Computed values

Crystal; Case; Functional; Remark; Result
near-interface oxygen vacancy in a-Al2O3/a-InGaZn4O7; 2.6 Å into the amorphous InGaZn4O7 from interface 2, total charge 0, reaction: the O vacancy + H2 → 2 H on its cations; HISS; "one path at one site in one model; the start differs between HSE06 and r2SCAN; not checked against measurements"; energy of the initial state relative to the neutral site alone and H2 in the gas 0.41 eV
a regular In-O bond near the interface of amorphous Al2O3 on amorphous InGaZnO4; 2.0 Å into the amorphous InGaZnO4 from interface 1, total charge 0, reaction: In-O + H2 → In-H + H-O; HSE06; "one path at one site in one model; the bonds that change differ from those named; an end point may not be fully relaxed; not checked against measurements"; "energy of the initial state relative to the neutral site alone and H2 in the gas 0.38 eV; energy of the transition state relative to the neutral site alone and H2 in the gas 1.10 eV; energy of the final state relative to the neutral site alone and H2 in the gas -0.36 eV"
V_O near the GeO2/Ge(001) interface; 0.6 Å into the amorphous GeO2 from interface 1, total charge 0, reaction: Ge-Ge + H2 → Ge-H + H-Ge; r2SCAN+rVV10; "one path at one site in one model; the bonds that change differ from those named; may include a change elsewhere in the stack; not checked against measurements"; "energy of the initial state relative to the neutral site alone and H2 in the gas 0.04 eV; energy of the transition state relative to the neutral site alone and H2 in the gas 1.08 eV; energy of the final state relative to the neutral site alone and H2 in the gas -0.66 eV"
an O vacancy near the interface of amorphous Al2O3 on amorphous In3GaZn2O8; 5.1 Å into the amorphous Al2O3 from interface 2, total charge 0, reaction: the O vacancy + H2 → 2 H on its cations; HISS; "one path at one site in one model; not checked against measurements"; "energy of the initial state relative to the neutral site alone and H2 in the gas 0.74 eV; energy of the transition state relative to the neutral site alone and H2 in the gas 1.75 eV; energy of the final state relative to the neutral site alone and H2 in the gas -0.10 eV"
host Hf-O bond close to the interface of an amorphous HfO2 film on amorphous InGaZnO4; 2.3 Å into the amorphous HfO2 from interface 1, total charge 0, reaction: Hf-O + H2 → Hf-H + H-O; r²SCAN; "one path at one site in one model; not checked against measurements"; "energy of the initial state relative to the neutral site alone and H2 in the gas 1.30 eV; energy of the transition state relative to the neutral site alone and H2 in the gas 1.68 eV; energy of the final state relative to the neutral site alone and H2 in the gas 1.32 eV"
regular Si-O bond near the interface of SiO2 on Si(001); 0.7 Å into the amorphous SiO2 from interface 1, total charge 0, reaction: among the atoms of Si-O + H2, a step that breaks H-H and forms Si-H and O-H; HSE06; "one path at one site in one model; not checked against measurements"; "energy of the initial state relative to the neutral site alone and H2 in the gas 0.36 eV; energy of the final state relative to the neutral site alone and H2 in the gas 1.94 eV"
a regular Si-O bond near the interface of SiO2 on the polar faces of GaN; 1.3 Å into the amorphous SiO2 from interface 1, the Ga face, (0001), of GaN against SiO2, total charge 0, reaction: among the atoms of Si-O + H2, a step that breaks Ga-O and H-H and forms Ga-H and O-H; HISS; "one path at one site in one model; not checked against measurements"; "energy of the initial state relative to the neutral site alone and H2 in the gas 0.02 eV; energy of the final state relative to the neutral site alone and H2 in the gas 0.09 eV"
an O vacancy near the interface of HfO2/SiO2 on Si(110); 0.3 Å into the amorphous SiO2 from interface 1, the upper (110) face of Si against SiO2, total charge 0, reaction: Si-Si + H2 → Si-H + H-Si; HISS; "one path at one site in one model; not checked against measurements"; "energy of the initial state relative to the neutral site alone and H2 in the gas 0.06 eV; energy of the transition state relative to the neutral site alone and H2 in the gas 1.21 eV; energy of the final state relative to the neutral site alone and H2 in the gas -1.39 eV"
host Zn-O bond close to the interface of an amorphous HfO2 film on amorphous In3GaZn2O8; 0.4 Å into the amorphous HfO2 from interface 2, total charge 0, reaction: Zn-O + H2 → Zn-H + H-O; r2SCAN+rVV10; "one path at one site in one model; the bonds that change differ from those named; not checked against measurements"; "energy of the initial state relative to the neutral site alone and H2 in the gas 0.73 eV; energy of the transition state relative to the neutral site alone and H2 in the gas 1.58 eV; energy of the final state relative to the neutral site alone and H2 in the gas 0.79 eV"
near-interface oxygen vacancy in a-SiO2/a-InGaZnO4; 1.3 Å into the amorphous InGaZnO4 from interface 1, total charge 0, reaction: the O vacancy + H2 → 2 H on its cations; HSE06; "one path at one site in one model; not checked against measurements"; "energy of the initial state relative to the neutral site alone and H2 in the gas 0.74 eV; energy of the transition state relative to the neutral site alone and H2 in the gas 1.45 eV; energy of the final state relative to the neutral site alone and H2 in the gas 0.53 eV"
a regular As-As bond near the interface of Al2O3 on As-terminated In0.5Ga0.5As(001); 1.2 Å into the In0.5Ga0.5As from interface 2, the lower As-terminated (001) face of In0.5Ga0.5As against Al2O3, total charge 0, reaction: As-As + H2 → As-H + H-As; r2SCAN+rVV10; "one path at one site in one model; not checked against measurements"; "energy of the initial state relative to the neutral site alone and H2 in the gas -0.03 eV; energy of the final state relative to the neutral site alone and H2 in the gas -0.09 eV"
near-interface oxygen vacancy in a-HfO2/a-InGaZn4O7; 0.9 Å into the amorphous InGaZn4O7 from interface 2, total charge 0, reaction: the O vacancy + H2 → 2 H on its cations; r2SCAN+rVV10; "one path at one site in one model; not checked against measurements"; "energy of the initial state relative to the neutral site alone and H2 in the gas 0.53 eV; energy of the final state relative to the neutral site alone and H2 in the gas 0.19 eV"
a regular Si-O bond near the interface of SiO2 on the polar faces of 4H-SiC; 1.7 Å into the amorphous SiO2 from interface 1, the Si face, (0001), of 4H-SiC against SiO2, total charge 0, reaction: Si-O + H2 → Si-H + H-O; r2SCAN+rVV10; "one path at one site in one model; not checked against measurements"; "energy of the initial state relative to the neutral site alone and H2 in the gas 0.57 eV; energy of the transition state relative to the neutral site alone and H2 in the gas 3.59 eV; energy of the final state relative to the neutral site alone and H2 in the gas 2.48 eV"